Simulation summary

ωB97X-D3(BJ) gives the saddle point for the gas-phase NbF5 + AlH3 → NbHF4 + AlH2F ligand-exchange reaction (spin multiplicity 1, reaction step 2/2) an imaginary frequency magnitude of 227 cm^-1, a Nb–Al bond length (additional bond between the reactants) of 2.94 Å, a Mayer bond order for the additional inter-reactant Nb-Al bond of 0.16, a F–Al bond length (additional bond between the reactants) of 2.31 Å, a Mayer bond order for the additional inter-reactant F-Al bond of 0.19 and a net charge of the first reactant fragment from Hirshfeld population analysis of -0.03 e. HSE06 ΔSCF on r2SCAN geometries gives a Ga atom occupying an In lattice site neighboring a N atom occupying an O lattice site in cubic In2O3 (charge -1, on the In site with 6 O at 2.18 Å, atom: In with 1 N at 2.16 Å and 5 O at 2.16 to 2.29 Å, 2.2 Å from the defect) (remark: such values missed their lab check, which had only other elements) an In 3d BE shift referenced to the same crystallographic site in the pristine host of -0.72 eV and an In 3d core-level binding energy shift relative to the average over In sites in the perfect crystal of -0.71 eV. r2SCAN+rVV10 predicts that CF4 adsorbed on Cl-terminated Si(100)-(2×1) with one Cl per dimer atom (not dissociated, surface concentration 0.85E14 cm-2) (remark: not checked against measurements) has an E_ads (negative for stable adsorption) of -0.16 eV. r2SCAN+rVV10 gives monoclinic Hf0.5Zr0.5O2, space group P21/c, doped with aluminum (18.8% of cation sites) and containing 4.69% compensating oxygen vacancies (zero stress, one Hf13Zr13Al6O61 special quasirandom structure (SQS)) (remark: not checked against measurements) an ε∞ (mean) of 4.44. transition-state theory on optB88-vdW//r2SCAN+rVV10 gives the reaction O-H* + Ru(EtCp)2 → O-Ru(EtCp)* + EtCpH (Ru(EtCp)2 = bis(ethylcyclopentadienyl)ruthenium) at a full inhibitor layer of pyridine (bound by pyridine + H* → C5H6N*; 1.4 per nm²) on amorphous TiO2 with 4.1 OH per nm² (1.46 nm² cell, gas at 10 Pa) (remark: not checked against measurements; one patch of a glass that a learned potential made; the reference layer relaxed to a lower form; with estimated vibrations) a log10 of the net rate per site in s⁻¹ at 150 °C, ignoring competing reactions of -14.1, a log10 of the net rate per site in s⁻¹ at 250 °C, ignoring competing reactions of -11.7 and a log10 of the net rate per site in s⁻¹ at 350 °C, ignoring competing reactions of -10.1. harmonic transition-state theory on optB88-vdW//rev-vdW-DF2 predicts that the reaction of adsorbed H2O with adsorbed Br to give adsorbed HBr and adsorbed OH on Mo(110) pre-covered with 6.2 Br atoms per nm² (slab area 1.12 × 10⁻¹⁴ cm² per cell) (remark: the same calculation in rev-vdW-DF2 missed its lab check on clean surfaces' barriers; the barrier may be too high, as the path starts above the reactants' lowest state; the saddle is mainly another motion than the bond's breaking) has a log10 of the forward rate constant in site⁻¹ s⁻¹ at 200 °C and unit coverages of -5.2, a log10 of the forward rate constant in site⁻¹ s⁻¹ at 300 °C and unit coverages of -2.3, a log10 of the forward rate constant in site⁻¹ s⁻¹ at 400 °C and unit coverages of -0.3 and a log₁₀(k_−1/s⁻¹), reverse step, per site with θ = 1 for each reacting adsorbate, T = 300 °C of 5.9. r²SCAN gives interstitial H (H_i) diffusion in Ru [P63/mmc] (highest-lying saddle-point configuration for hydrogen migration in the [001] direction, 3-fold coordinated by ruthenium) a minimum H-Ru distance of 1.67 Å, a distance between the H atom and the closest Ru site of the perfect lattice of 1.56 Å and a H hop length of 2.13 Å. LAK on r2SCAN geometries predicts that an O atom (bonded to 1 In and 3 Zn; 3.54 Å from the defect) at interstitial H (charge +1; as a hydroxyl; nearest metals In at 2.6 Å, In at 2.7 Å, Zn at 2.8 Å, Zn at 3.0 Å and In at 3.1 Å) in amorphous InGaZnO4 of low density (5.53 g/cm³) (remark: such values missed their lab check; a learned potential made the glass) has a NQCC C_Q for ¹⁷O of -1.55 MHz. RPBE//rev-vdW-DF2 predicts that the (103) surface of ZrAl3 [I4/mmm] (outer planes as cut: Al/Al/Al/Zr at depths of 0.0/0.4/0.8/1.2 Å, axes: 4.0 × 4.0 × 17.3 Å) (remark: not checked against measurements) has a surface energy (at mid-range chemical potentials) of 1.54 J m-2. transition-state theory on ωB97M-V//r2SCAN+rVV10 predicts that the reaction [C6H6N]* + HfCl4 → Cl* + [C6H6N]HfCl3 at a full inhibitor layer of aniline (bound by aniline + OH* → C6H6N* + H2O; 4.2 per nm²) on amorphous HfO2 with 6.7 OH per nm² (1.19 nm² cell, gas at 10 Pa) (remark: not checked against measurements; from a constrained structure, not a true saddle; one patch of a glass that a learned potential made; with estimated vibrations) has a log10 of the net rate per site in s⁻¹ at 150 °C, ignoring competing reactions of -6.4, a log10 of the net rate per site in s⁻¹ at 250 °C, ignoring competing reactions of -5.6 and a log10 of the net rate per site in s⁻¹ at 350 °C, ignoring competing reactions of -5.0. LDA predicts that polar orthorhombic (Pca21) Hf0.5Zr0.5O2 with Ce on 6.25% of the cation sites ((111) film at -3% biaxial strain, one quasi-random Hf15Zr15Ce2O64 cell) (remark: not checked against measurements) has a mean static relative permittivity at constant strain of 23.5, a static relative permittivity εr along the film normal at constant strain of 24.9, an ε∞ (mean) of 5.51, a clamped static relative permittivity along a (long axis) of 20.0, a constant-strain static dielectric constant, b-axis component of 24.5 and a static dielectric constant along the polar c axis at fixed strain of 26.0. PBEsol (partly with r2SCAN force constants) + T-matrix and Boltzmann transport gives a substitutional Rh atom in cubic diamond (C) (N_defect = 1e20 cm^-3, charge state +1, free-carrier scattering omitted) (remark: the same calculation in r2SCAN missed its lab check on dopants that give free carriers; from a small supercell, whose images affect the defect strongly) a mean phonon-defect scattering rate τ⁻¹ at 4 THz from the force-constant perturbation VK alone of 0.16 ns⁻¹, a mean phonon-defect scattering rate τ⁻¹ at 6 THz from the force-constant perturbation VK alone of 0.85 ns⁻¹, a mean phonon-defect scattering rate τ⁻¹ at 8 THz from the force-constant perturbation VK alone of 3.2 ns⁻¹, a mean phonon-defect scattering rate τ⁻¹ at 12 THz from the force-constant perturbation VK alone of 70 ns⁻¹, a mean phonon-defect scattering rate τ⁻¹ at 16 THz from the force-constant perturbation VK alone of 130 ns⁻¹ and a mean phonon-defect scattering rate τ⁻¹ at 24 THz from the force-constant perturbation VK alone of 87 ns⁻¹. r2SCAN on r2SCAN+rVV10 geometries predicts that the reaction Si-N + H2O → Si-OH + H-N of one molecule with one Si-N bond in SiBCN (amorphous, 8 at% H, model formula Si28B24N54C8H10) (one typical scissile bond (1.71 Å), attack at Si bearing 3 N and 1 C, leaving-group N attached to 1 H and 2 Si at 114° and 128° to the scissile bond) (remark: barely checked against measurements; the glass is a bond-switching model; this glass's gap and easiest reactions may be those of defects; probably about 0.2 eV too low, to judge by coupled cluster on molecules; the attacked bond doesn't fully break) has an ETS (vs. free gas + empty glass) of 1.75 eV and a reaction barrier measured from the molecule's most stable state beside the bond of 2.23 eV. a mean-field microkinetic model on optB88-vdW//rev-vdW-DF2 (worse than guessing on published processes) predicts that thermal ALD of TiAl on Al-terminated γ-TiAl(110) from Ti(CH3CH(CH3)O)4, then AlH(CH3)2 (doses: 10 Pa for 2 s then 100 Pa for 10 s, with 5 s purges) (remark: this model missed its lab check; the model has no sink for the precursor's carbon, so any that stays limits growth; saturation is unsure, as dense layers rebuild the surface; no growth of TiAl, with solid TiC favoured; that may be false, as this functional puts deposition too far uphill; not yet steady) has a net Al loading per cycle at T = 200 °C of 0.00 atoms/nm² and a net Ti loading per cycle at T = 200 °C of 0.00 atoms/nm². ωB97X-D3(BJ) gives the TS for the gas-phase reaction of C6H5NH2 with cyclo[CH2SiH2CH2SiH2] to give C6H5NHSiH2CH2SiH2CH3 (singlet path; second reactant: a molecular model of a carbosilane ring of two Si; surface modeled: a low-k organosilicate) an incipient Si–N bond distance of 1.91 Å and a forming-bond Si-N Mayer BO of 0.67. r2SCAN+rVV10 predicts that antipolar orthorhombic (Pbca) ZrO2 with Ca on 3.12% of the cation sites and compensating vacancies on 1.56% of the O sites (clamped to the polar phase's (001) plane at +1% biaxial strain, in its own lowest orientation, one quasi-random Zr31CaO63 cell) (remark: not checked against measurements) has a shortest axis of the pseudocubic unit cell of 5.006 Å, a bpc (apc ≤ bpc ≤ cpc) of 5.115 Å and a maximum pseudocubic lattice parameter of 5.326 Å. ωB97M-V//r2SCAN+rVV10 predicts that the reaction Ru(cymene)(chd) → Ru(cymene)* + chd (Ru(cymene)(chd) = (1,3-cyclohexadiene)(p-cymene)ruthenium) on amorphous Al2O3 with 7.2 OH per nm² (1.11 nm² cell) (remark: r2SCAN+rVV10 missed its lab check on barriers; a lower path may exist; crowded by its periodic images; one patch of a glass that a learned potential made; the products lie above the transition state; the saddle may be that of another motion; the slab has a lower form) has a ΔE‡ relative to the separated reactants of 0.18 eV. unimolecular rate theory on r2SCAN-D4//PBE0-D3(BJ) predicts that gaseous Al(N(CH3)2)2(dmap) (10 Pa in 100 Pa of N2, dmap: 1-dimethylamino-2-propoxide) (remark: the same calculation in ωB97M-V missed its lab check on main-group rates) has a log10(k_tot/s⁻¹) for one-step unimolecular decomposition at 100 °C of -9.7, a log10(k_tot/s⁻¹) for one-step unimolecular decomposition at 200 °C of -4.9, a log10(k_tot/s⁻¹) for one-step unimolecular decomposition at 300 °C of -1.8, a log10(k_tot/s⁻¹) for one-step unimolecular decomposition at 400 °C of 0.6 and a T(k_tot = 0.01 s⁻¹) for one-step unimolecular decomposition of 290 °C. ωB97M-V//ωB97X-D3(BJ) predicts that gaseous GaH2(NH2) (name: amidodihydridogallium) has a contribution of nitrogen 2p atomic orbitals to the molecular orbital that loses an electron on vertical ionization of 90 %, a contribution of gallium 4p atomic orbitals to the molecular orbital that loses an electron on vertical ionization of 8 % and a root-mean-square orbital radius r_rms of the electron removed by vertical ionization of 1.1 Å. r2SCAN with semicore states predicts that a Ga atom (bonded to 4 O at 1.81 to 1.92 Å) (the lower in coupling of 2 such) in amorphous indium gallium zinc oxide with an atomic ratio of In:Ga:Zn = 2:1:1 (defect-free quenched configuration #5) (remark: such values missed their lab check; a learned potential made the glass) has a gallium-71 quadrupolar coupling C_Q of -20.4 MHz. PBEsol predicts that polar orthorhombic (Pca21) ZrO2 with Al on 6.25% of the cation sites, compensating vacancies on 1.56% of the O sites and uncompensated vacancies on 3.12% of the O sites (stress-free, one quasi-random Zr30Al2O61 cell, single domain, axis 1 the long one and 3 along the polarization as counted from fluorite) (remark: not checked against measurements) has a piezoelectric stress constant e33 of -1.15 C/m2, a piezoelectric stress constant e31 of -0.56 C/m2, a piezoelectric stress constant e32 of -1.22 C/m2, a piezoelectric stress constant e15 of -0.08 C/m2 and a piezoelectric stress constant e24 of 1.05 C/m2. r²SCAN gives interstitial C (C_i) diffusion in baddeleyite (ZrO2) (path: the lowest for long-range travel within one plane, charge -2) (remark: not checked against measurements) a minimum eigenvalue of ΔPij = Pij(saddle) − ⟨Pij(ground state)⟩, averaged over orientations, P being the elastic dipole tensor (positive for expansion) of -6.0 eV, an intermediate principal component of the activation elastic dipole, saddle point minus orientation-averaged ground state (positive if it expands the crystal) of 1.3 eV and a max. principal value of the migration dipole tensor, transition state minus orientational average of the ground state (> 0 for expansion) of 9.6 eV. HSE06-D3(BJ)//r2SCAN+rVV10 predicts that the etch step (*O)SiF3 + CF4(g) → *OCF3 + SiF4(g) (CF4 breaking the last Si-O back bond; once the site has reacted with 2 HF) on amorphous SiO2 with a surface OH concentration of 4.1 × 10¹⁴ cm⁻² (Si site with initial Si-F bond lengths of 1.56, 1.57 and 1.57 Å and Si-O of 1.60 Å, cleavage of the 1.60 Å bond, 1.45 nm² surface cell) (remark: one patch of a glass that a learned potential made; one site of one small amorphous model; the surface is metastable, as it has a lower form) has a lowest unoccupied energy level of the slab relative to vacuum after the reaction step and removal of any gaseous product of -1.75 eV. r²SCAN predicts that a Zn atom (bonded to 5 O at 1.92 to 2.28 Å) in amorphous indium gallium zinc oxide with an atomic ratio of In:Ga:Zn = 3:1:1 (defect-free quenched configuration #1) (remark: such values missed their lab check; a learned potential made the glass) has a C_Q (e²qQ/h) of ⁶⁷Zn of -21.3 MHz and an asymmetry parameter of the nuclear quadrupole interaction of 0.44.